Simulation summary

the orthorhombic Ni6 S8 Tl3 (001) surface (No. 38) (slab: large) was studied in the study of adsorption in BEEF-vdW (on RPBE's structures), where its BEEF-vdW ensemble uncertainty in the H adsorption energy equals 0.14 eV, its BEEF-vdW ensemble spread in ΔE_ads(CO) equals 0.09 eV and its standard deviation of E_ads(H) − E_ads(CO) over the BEEF-vdW ensemble equals 0.19 eV.